Simulation summary

W(CH₂)/W(110)
functional: rev-vdW-DF2
shortest bond from adsorbate W to surface W: 2.46 Å
shortest bond from adsorbate C to surface W: 2.23 Å
shortest bond from adsorbate H to surface W: 2.04 Å
W-C bond length within the adsorbate: 2.31 Å
longest C-H bond length within the adsorbate: 1.17 Å

gaseous C2HF5, name: pentafluoroethane
functional: binary-encounter-Bethe (BEB) theory on Hartree-Fock orbitals with an ωB97M-V threshold
remark: not checked against measurements; its ionization threshold is unsure
total electron-impact ionization cross section at 200 eV: 7.21 Å²
total electron-impact ionization cross section at 500 eV: 4.90 Å²
total electron-impact ionization cross section at 1000 eV: 3.16 Å²

gaseous WCl5(C2H4), name: pentachloro(ethylene)tungsten
functional: ωB97M-V without VV10//ωB97X-D3(BJ)
dipole moment: 3.35 D

I_W defect 5.1 Å beneath the Si-terminated surface of tetragonal WSi₂(112)
functional: rev-vdW-DF2
remark: this method missed its lab check on pure metals; metastable, as a structure with a displaced host atom lies lower
substitution energy (I taken from gaseous HI minus ½ H2, W returned to solid W): 6.95 eV

a-InGaZnO₄, Zn atom (bonded to 4 O at 1.88 to 2.23 Å), quenched structure 4, no defects
functional: r²SCAN with semicore states
remark: such values missed their lab check; a learned potential made the glass
quadrupole coupling C_Q of ⁶⁷Zn: 24.4 MHz

amorphous In-Ga oxide (In:Ga = 2:1), O atom (bonded to 2 In and 2 Ga at 1.82 to 2.22 Å), defect-free, quenched sample 2
functional: LAK on r²SCAN geometries
remark: such values missed their lab check; a learned potential made the glass
quadrupole coupling C_Q of ¹⁷O: -2.39 MHz

a 4-layer stack of H-MoTe2 in AbA CaC BcB CbC stacking, sites lettered from the bottom, anions in capitals
functional: DFT (LDA)
remark: not checked against measurements
mean electrostatic potential at layer 2's atoms minus layer 1's (from the bottom): 79.6 mV
mean electrostatic potential at layer 3's atoms minus layer 2's (from the bottom): 67.5 mV
mean electrostatic potential at layer 4's atoms minus layer 3's (from the bottom): -10.5 mV

a-SiO₂ (4.1 OH/nm²), C atom (in C3H7Cl2Si; bonded to 3 H and C) of the adsorbed product of the step O-H* + Si(nPr)Cl3 → O-Si(nPr)Cl2* + HCl, surface coverage 0.69 nm⁻²
functional: HSE06 ΔSCF on r²SCAN+rVV10 geometries
remark: not checked against measurements; one small patch, and a learned potential made the glass; the surface is metastable, as it has a lower form; the product may have lower forms
core-level C 1s binding-energy shift (relative to C bonded to 3 H and C in gaseous Si(nPr)Cl3): -0.71 eV

Rh (space group Fm3̄m), Zn substituting for Rh at the (111) coherent twin boundary
functional: DFT-r2SCAN
remark: this method missed its lab check
change in the fault energy per 1% of sites (estimated for a dilute random solution): -4.4 mJ/m²

gas-phase reaction Sn(OEt)4 → Sn(OH)(OEt)3 + C2H4
functional: transition-state theory on ωB97M(2)//PBE0-D3(BJ)
remark: not checked against measurements
log10 of the high-pressure rate constant in s⁻¹ (200 °C): -14.0
log10 of the high-pressure rate constant in s⁻¹ (300 °C): -9.0
log10 of the high-pressure rate constant in s⁻¹ (400 °C): -5.5

polar orthorhombic (Pca21) Hf0.5Zr0.5O2 with Si on 3.12% of the cation sites and uncompensated vacancies on 1.56% of the O sites, stress-free, one quasi-random Zr16Hf15SiO63 cell, single domain, axis 1 the long one and 3 along the polarization as counted from fluorite
functional: DFT-PBEsol
remark: not checked against measurements
elastic constant C44: 81 GPa
elastic constant C55: 83 GPa
elastic constant C66: 113 GPa

dissociation of gaseous ZnHI⁺ into ZnH and I⁺
functional: ωB97M-V//ωB97X-D3(BJ)
remark: not checked against measurements
dissociation energy at 0 K: 4.18 eV

plasma-free, thermal ALD of TiSi₂ on the Si-terminated (111) face of its C54 polymorph, dosing Ti(N(CH₃)₂)4 before SiH₂Cl₂, doses: 10 Pa for 2 s then 100 Pa for 10 s, with 5 s purges
functional: a mean-field microkinetic model on optB88-vdW//rev-vdW-DF2 (worse than guessing on published processes)
remark: this model missed its lab check; growth from the precursor alone may be false; the model has no sink for the precursor's carbon, so any that stays limits growth; saturation is unsure, as dense layers rebuild the surface; no growth of TiSi2, with solid SiC favoured; that may be false, as this functional puts deposition too far uphill; not yet steady
net Si growth per cycle (100 °C): 0.00 atoms/nm²
net Ti growth per cycle (100 °C): 0.00 atoms/nm²

GaN, H–N defect pair (Hᵢ–Nᵢ), most favourable atomic arrangement for each defect charge
functional: DFT-HSE06
remark: the pair may not be bound; a charge isn't stable at this strain; not checked against measurements
change in formation energy at -1% strain under uniaxial stress along [100] in the most favourable orientation (charge +2, Fermi level at the valence band top): 152 meV

PtAl (space group P2₁3), freestanding [111]-oriented nanowire, 0.59 nm in diameter,, modeled as a periodic Al₈Pt₈ cell of 16 atoms
functional: PBEsol on rescaled r²SCAN geometries
remark: not checked against measurements; partly reconstructed from the ideal cut
excess energy over the bulk crystal (0 K): 1.241 eV/atom
excess energy per nominal surface area (0 K): 2.03 J/m²

gas-phase reaction TaF5 + NH3 → TaF4(NH2) + HF
functional: r²SCAN-D4//PBE0-D3(BJ)
remark: not checked against measurements; the saddle lies below the separated products; the barrier from the reactants' complex may be much higher
activation enthalpy at 298 K (one step, from separated reactants): 45.3 kJ/mol

the gas-phase ligand exchange SiCl(CH3)3 + SiH2Cl2 → SiCl2(CH3)2 + SiH2ClCH3
functional: PBE0-D3(BJ)//ωB97X-D3(BJ)
remark: not checked against measurements
activation enthalpy at 298 K (from separated reactants, singlet path): 216.9 kJ/mol

the 180° domain wall on (21-30) in wurtzite InN, an IDB* with a kink every 2½ cells, whose step moves those kinks, at +4% biaxial strain across the polar axis
functional: r²SCAN+rVV10
remark: this method missed its lab check; one structure has almost no gap
expansion across the wall: 6 pm

gaseous TiBr4⁺, doublet, cation of: titanium tetrabromide
functional: ωB97X-D3(BJ)
shortest Ti-Br distance (center to ligand): 2.245 Å
longest Ti-Br distance (center to ligand): 2.375 Å
smallest Br-Ti-Br angle: 76 degrees
largest Br-Ti-Br angle: 116 degrees

amorphous indium zinc oxide with an atomic In:Zn ratio of 5:1, O atom (bonded to 3 In and 1 Zn; 2.97 Å from the defect) at an O vacancy (charge 0; the missing O was bonded to 4 In; nearest metals In at 2.0 Å, In at 2.1 Å, In at 2.3 Å, In at 2.4 Å and In at 3.5 Å)
functional: DFT-r2SCAN
remark: such values missed their lab check; a learned potential made the glass; it may ionize in a larger cell
quadrupole coupling C_Q of ¹⁷O: -2.64 MHz
field-gradient asymmetry η: 0.84

TiSi(2 1 0) surface (space group Pnma), outer planes as cut: Si2/Ti2/Ti2/Si2 at depths of 0.0/0.1/0.6/0.8 Å, axes: 6.5 × 3.6 × 5.0 Å
functional: r²SCAN+rVV10//rev-vdW-DF2
remark: not checked against measurements
surface energy: 1.83 J/m2

a-In₂O₃ containing one V_O, electron chemical potential at the CBM, ½O₂ as the reservoir
functional: HSE06 (relaxed in HSE06)
remark: a learned potential made the glass; not checked against measurements
standard deviation over sites of the formation energy (charge +2): 0.61 eV

clean Mo(110) surface, surface Mo atom (bonded to 10 Mo, and to S of the adsorbate; level with the adsorbate-free surface's top heavy atom; one of 2 alike) beside the adsorbed product of the step EtSH → SEt* + H* (EtSH dissociates at a bond to H), surface coverage 0.89 nm⁻²
functional: r²SCAN+rVV10
remark: the product may have lower forms
shortest bond length Mo-Mo: 2.68 Å
longest bond length Mo-Mo: 3.23 Å
bond length Mo-S (to the adsorbate): 2.41 Å

neutral complex [NbO(C₆H₅O₂)(OH)₂(H₂O)] in water, distorted octahedral, singlet, ligand bound by 1 phenolic O and 1 phenolic OH, protonated at coordinated phenolic O; ligand, in any protonation state: catecholate
functional: ωB97M-V/SMD//B3LYP-D4 with no outer waters
HOMO energy: -8.318 eV
LUMO energy (may be a diffuse state): 0.670 eV
continuum solvation energy: -165.6 kJ/mol
dipole moment: 15.00 D

m-ZrO₂ (P21/c) with Si on 6.25% of cation sites, arranged so the dopants fill neighbouring cation planes in turn, the planes normal to the polar phase's b axis, no external stress, supercell composition Zr₃₀Si₂O₆₄
functional: DFT-HSE06
remark: not checked against measurements
shortest edge of the pseudocubic cell: 5.122 Å
middle edge of the pseudocubic cell: 5.138 Å
longest edge of the pseudocubic cell: 5.353 Å

amorphous Ga-Zn oxide (Ga:Zn = 1:2), Zn atom (neighbours O at 1.91, 1.91 and 2.10 Å; nearest metal Zn at 2.77 Å; 2.08 Å from the defect) with the most spin in its sphere at an O vacancy (charge +1; the missing O was bonded to 4 Zn; nearest metals Zn at 1.8 Å, Zn at 2.0 Å, Zn at 2.1 Å, Ga at 2.9 Å and Zn at 3.0 Å)
functional: DFT-r2SCAN
remark: not checked against measurements; a learned potential made the glass; the isotropic part lacks core polarization; this form is never the stable one in HSE06
isotropic ⁶⁷Zn hyperfine coupling: 184 MHz
principal ⁶⁷Zn hyperfine value (smallest in size): 174 MHz
principal ⁶⁷Zn hyperfine value (middle in size): 178 MHz
principal ⁶⁷Zn hyperfine value (largest in size): 201 MHz

reaction Mo(CH3NCH2)(N(CH3)2)3* → Mo(N(CH3)2)3* + CH3NCH2* on Mo/N-terminated β-Mo2N(001)
functional: optB88-vdW//rev-vdW-DF2
remark: the same calculation in rev-vdW-DF2 missed its lab check
activation barrier from the adsorbed reactant: 0.48 eV

the gas-phase dissociative electron attachment e⁻ + Ru(CO)3(PH3) → Ru(CO)2(PH3)⁻ + CO
functional: PBE0-D3(BJ)//ωB97X-D3(BJ)
remark: not checked against measurements
thermochemical threshold energy at 0 K: 0.65 eV

the reaction Al(CH3)2* → Al(CH3)* + CH3* on Cu(111)
functional: rev-vdW-DF2
remark: this method puts whole depositions too far uphill
reaction energy (each species adsorbed separately): 0.26 eV

aqueous cleavage of the Si-O bond of SiF3-OAs(OH)2 (a cluster model of arsenic-doped oxide) by acid hydrolysis with H3O⁺, explicit solvation by 3 further H2O, 1 mol dm⁻³ etchant, by an associative mechanism
functional: PBE0-D3(BJ)/SMD//B3LYP-D4
remark: this method missed its lab check; in ωB97M-V/SMD it lies below a neighboring minimum, so is no barrier from that side; probably too high, as the hydronium must stay beside the bond
Gibbs energy of the third transition state relative to the separated reactants (H transfer, 25 °C): 42.3 kJ/mol

amorphous Si3N4 with 4.3 NH2 and 4.3 NH per nm², reaction [CHO2]* + HfCl4 → Cl* + [CHO2]HfCl3 at a full inhibitor layer of HCOOH (bound by HCOOH + NH2* → CHO2* + NH3; 4.3 per nm²), 1.16 nm² cell, gas at 10 Pa
functional: transition-state theory on HSE06-D3(BJ)//r²SCAN+rVV10
remark: not checked against measurements; its edge-sharing tetrahedra may be unusually reactive; one patch of a glass that a learned potential made; the slab has a lower form; with estimated vibrations
log10 of the net rate per site in s⁻¹, ignoring competing reactions (150 °C): -12.3
log10 of the net rate per site in s⁻¹, ignoring competing reactions (250 °C): -7.7
log10 of the net rate per site in s⁻¹, ignoring competing reactions (350 °C): -4.7

otherwise H-covered Si(110), band of the Si-H stretch of SiH bonded to Ge and two Si (one mode per cell) at the reacting site before the step SiH2Cl* → SiH* + HCl(g) (at two bonded surface atoms (Ge-SiH2Cl and Ge-H)), 1.3 nm² cell
functional: rev-vdW-DF2
harmonic wavenumber: 2088 cm-1